Computed values

At the ωB97X-D3(BJ) level, the gas-phase insertion AlCl3 + SiCl2 → Al(SiCl3)Cl2 shows a bond length r(Al–Cl) (reactant 1, reacting bond) of 2.07 Å, a Mayer bond order of the reacting Al-Cl bond in the first reactant of 1.27 and a Hirshfeld stockholder charge of the first reactant's aluminum atom of 0.54 e.

At the LAK on r2SCAN geometries level, an O atom (bonded to 4 Zn; 2.87 Å from the defect) at an O vacancy holding one H (charge -1; as H on metal; the missing O was bonded to 1 In, 2 Ga and 1 Zn; nearest metals Ga at 1.7 Å, Ga at 1.7 Å, Zn at 1.9 Å, In at 2.6 Å and Ga at 3.2 Å) in amorphous oxide with a metal composition of In:Ga:Zn = 1:3:6 (remark: such values missed their lab check; a learned potential made the glass; metals trap two of the electrons, and in HSE06 such forms are almost never as stable as charge +1) shows a ¹⁷O quadrupolar coupling constant C_Q of -1.13 MHz.

According to r2SCAN + spin-orbit coupling, hcp Sr (space group P63/mmc) (r2SCAN structure) has a ρ₀λ product along a (constant mean free path approximation) of 35.7 ×10⁻¹⁶ Ω m², a c-axis ρ₀λ figure of merit in the constant-mean-free-path approximation of 19.9 ×10⁻¹⁶ Ω m² and a constant-mean-free-path ρλ (harmonic mean over the three principal axes) of 28.2 ×10⁻¹⁶ Ω m².

According to a collision-limit estimate on ωB97M(2)//PBE0-D3(BJ), the gas-phase reaction Ba(OiPr)2 → Ba(OiPr) + OiPr (remark: not checked against measurements) has a log10 of the upper limit to the high-pressure-limit rate constant (s⁻¹) at 200 °C of -24.5, a log10 of the upper limit to the high-pressure-limit rate constant (s⁻¹) at 300 °C of -16.9 and a log10 of the upper limit to the high-pressure-limit rate constant (s⁻¹) at 400 °C of -11.6.

According to HSE06-D3(BJ)//r2SCAN+rVV10, the reaction O-Zr(NEtMe)3* + H2O → O-Zr(NEtMe)2(OH)* + HNEtMe (co-reactant's ligand exchange; following O-H* + Zr(NEtMe)4 → O-Zr(NEtMe)3* + HNEtMe; the grafted Zr is bonded to one O and one OH of the surface) on amorphous InGaZnO₄ with 6.9 OH groups per square nanometer (1.16 nm² slab cell) (remark: r2SCAN+rVV10 missed its lab check on barriers; a barrierless path may exist; a lower path may exist; one patch of a glass that a learned potential made) has a surface reaction barrier from the adsorbed reactant, E_act of 0.33 eV, an ETS − E(separated reactants) of -0.54 eV, a backward barrier from the adsorbed products of 1.01 eV and a ΔE‡_overall, largest rise from any state to a subsequent one, desorption step included of 0.55 eV.

At the rev-vdW-DF2 level, a supported Ni_6 cluster on bare α-Al₂O₃(0001) (minimum-energy configuration found, non-reacted with the surface) (remark: the same calculation in r2SCAN+rVV10 missed its lab check; the program warned about an electronic state; the flat form isn't level) shows a cluster binding energy per atom with respect to atoms in vacuum (> 0 if bound) of 3.39 eV.

At the rev-vdW-DF2 level, InMe3 adsorbed on TiN(111), with a full layer of O in the places of the next N (coverage 1.08 per nm², reacted: split into InC2H6 (on O) and CH3 (on Ti), 1 In-C bond opened) (remark: not checked against measurements; an idealized termination; other products may be lower) shows a reactive adsorption energy from the gas (negative if exothermic) of -1.19 eV.

According to r2SCAN+rVV10, a Si dangling bond (backed by three Si, a centre of the Pb family) near the interface of Si₂N₂O on (001) silicon (0.8 Å into the Si from interface 1, total charge 0, reaction: Si• + H2 → Si-H + H) (remark: one path at one site in one model; the released atom ends up bonded, not free; an end point may not be fully relaxed; more than one step, with one saddle converged; the same calculation in HSE06 missed its lab check) has an energy of the transition state with respect to the neutral dangling bond plus free H₂ of 1.22 eV.

According to r2SCAN+rVV10//rev-vdW-DF2, MoOBr3 adsorbed on Mo(110) (remark: the same calculation in rev-vdW-DF2 missed its lab check) has a ΔE_ads (negative for stable adsorption) of -6.42 eV and a formation energy relative to Mo(s), HBr(g), H₂O(g) and H₂(g) of -7.18 eV.

According to r2SCAN+rVV10, the band of the C-F stretch of CF bonded to C and two F (mixed with the skeletal bend at C bonded to C and three F; one mode per cell) at the reacting site after the step OH* + CF3COOH → O2CCF3* + H2O on hydroxylated (1̄11) surface of monoclinic HfO₂ with 2.3 terminal OH/nm² and 2.3 bridging OH/nm² (lateral cell size 1.3 nm²) (remark: such values missed their lab check in r2SCAN+rVV10; the product may have lower forms) has a harmonic frequency ω of 1199 1/cm and a harmonic frequency with H replaced by D of 1199 1/cm.

According to DFT-PBEsol, P21/c HfO₂ with 6.25% of the cations replaced by Sn (zero pressure, one Hf₃₀Sn₂O₆₄ SQS) (remark: not checked against measurements) has a ΔE relative to the polar Pca2_1 phase of -55.5 meV per formula unit.

According to PBEsol on r2SCAN geometries, slip by 1/2[1-10] on (110) in GaN (space group F4̄3m) (remark: not checked against measurements) has a γus (normal relaxation only) of 2946 mJ/m².

According to DD-RSH-CAM, the Ta_{Li} defect in ferroelectric LiNbO₃ (remark: this charge state isn't settled) has a nearest-neighbor Ta-O distance (charge state +4) of 1.92 Å, an off-centre displacement of the Ta atom at charge +4 of 0.06 Å, a nearest-neighbor Ta-O distance (charge state +3) of 1.92 Å, an off-centre displacement of the Ta atom at charge +3 of 0.09 Å, a nearest-neighbor Ta-O distance (charge state +2) of 2.03 Å and an off-centre displacement of the Ta atom at charge +2 of 1.65 Å.

According to LAK on r2SCAN geometries, an O atom (bonded to 2 In and 1 Zn; 2.85 Å from the defect) at an O vacancy holding one H (charge +1; as H on metal; the missing O was bonded to 3 In and 1 Zn; nearest metals Zn at 1.8 Å, In at 2.2 Å, In at 2.4 Å, In at 2.6 Å and In at 3.2 Å) in amorphous oxide with a metal composition of In:Ga:Zn = 2:1:2 (remark: such values missed their lab check; a learned potential made the glass) has a ¹⁷O quadrupolar coupling constant C_Q of -2.69 MHz.

At the r2SCAN on HSE06 geometries level, Ge on Si's site next to Ge on Si's site in alpha-quartz SiO2 (space group P3221) (charge -1, spin 1/2, about C1 symmetry, nucleus: Ge with 4 O at 1.72 to 1.75 Å, part of the defect, 2.87 Å from the atom with the most spin) (remark: this charge is never the stable one; the isotropic part lacks core polarization) shows a ⁷³Ge isotropic HF parameter a of -2.49 MHz and an anisotropic ⁷³Ge hyperfine coupling constant b (A∥ = a + 2b) of 0.40 MHz.

At the DFT-r2SCAN level, the Cr_{Al} defect in alpha-AlF₃ (space group R3̄c) shows a nearest-neighbor Cr-F distance (charge state -1) of 1.97 Å and an off-centre displacement of the Cr atom at charge -1 of 0.00 Å.

At the HSE06 on r2SCAN geometries level, a recoiling Si atom in Si (space group Fd3̄m) (4-fold coordinated by Si, 144 atoms in the cell, 0 K, knock-on direction ≈3° from [2̄1̄1̄] and 59° from an outward bond vector, Si atom 4.4 Å ahead and 0.8 Å off that line, one run with recoil energy 11.9 eV) (remark: not checked against measurements) shows an excess potential energy ΔE_pot over the pristine lattice at the trajectory's highest-energy snapshot of 11.24 eV.

At the r2SCAN-D4//ωB97X-D3(BJ) level, gaseous Ir(acac)⁻ (quartet, anion of: (acetylacetonato)iridium) (remark: a ground state's spin is unsure) shows an electronic energy of the doublet relative to the quartet of -0.01 eV.

At the optB88-vdW//rev-vdW-DF2 level, the reaction Ru(C6H6)(chd)(g) + 6 Al(C2H5)3(g) → RuAl6(s) + 2 C6H6(g) + 17/2 C2H4(g) + 19/2 C2H6(g) + 1/2 H2(g) (chd: 1,3-cyclohexadiene) (remark: this method missed its lab check, putting depositions too far uphill) shows a reaction energy without zero-point or thermal corrections of -2.24 eV, a free energy of reaction, ΔGr, at 200 °C and a partial pressure of 1 bar for each gas of -10.63 eV, a free energy of reaction, ΔGr, at 300 °C and a partial pressure of 1 bar for each gas of -12.26 eV and a free energy of reaction, ΔGr, at 400 °C and a partial pressure of 1 bar for each gas of -13.84 eV.

At the LAK on r2SCAN geometries level, a Zn atom (bonded to 4 O; 3.21 Å from the defect) at interstitial H (charge -1; as a hydroxyl; nearest metals Zn at 2.4 Å, Zn at 2.6 Å, In at 2.7 Å, In at 2.7 Å and Zn at 2.8 Å) in amorphous oxide with a metal composition of In:Ga:Zn = 2:1:3 (remark: such values missed their lab check; a learned potential made the glass; it may ionize in a larger cell; metals trap two of the electrons, and in HSE06 such forms are almost never as stable as charge +1; includes a lasting rearrangement of the glass) shows a ⁶⁷Zn C_Q of 6.5 MHz.

At the rev-vdW-DF2 level, an ordered monolayer of the thiol C11H24S (R-SH → RS* + H*, R = undecyl, H* on a surface anion) on bare monoclinic ZrO2(-111) (4.51 molecules per nm², 2 per cell) (remark: protons moved, so the layer isn't quite the equation's product) shows a number of tail bonds in the gauche conformation of 0 per cell, a mean number of surface anchoring bonds of 1 per molecule and a bond length ⟨r(S_mol–Zr_surf)⟩ of 2.78 Å.

According to rev-vdW-DF2, CH₂CO/Ni(111) (remark: this method missed its lab check on binding energies) has a free energy of adsorption with harmonic vibrational contributions at 200 °C and 10 Pa of -0.10 eV, a free energy of adsorption with harmonic vibrational contributions at 300 °C and 10 Pa of 0.16 eV and a free energy of adsorption with harmonic vibrational contributions at 400 °C and 10 Pa of 0.43 eV.

At the HSE06 ΔSCF on r2SCAN+rVV10 geometries level, an Al atom (in CH5AlN; bonded to N and C, and to 2 N of the surface) of the adsorbed product of the step N-AlMe2* + NH3 → N-AlMe(NH2)* + CH4 (earlier: AlMe3 monomer binds at N-H and loses Me as CH4) on AlN(10-10), with one NH2 on each top Al and one H on each top N (coverage 1.08 per nm²) (remark: not checked against measurements; the product may have lower forms) shows an Al 2p3/2 binding energy shift relative to Al bonded to 3 C in gas-phase trimethylaluminum of -2.03 eV.

According to r2SCAN-D4/SMD//B3LYP-D4 with no outer waters, the aqueous conversion of [Sb(H2PO4)(OH)2(H2O)2] (roughly square pyramidal, singlet, ligand bound by 1 phosphoryl O, protonated at phosphoryl O ×2) to [Sb(H2PO4)(OH)2(H2O)] (seesaw, singlet, ligand bound by 1 phosphoryl O, protonated at phosphoryl O ×2) (balanced by liquid water; ligand, in any protonation state: phosphate) (remark: not checked against measurements) has a standard-state Gibbs free energy change (25 °C) of -2.0 kJ mol⁻¹.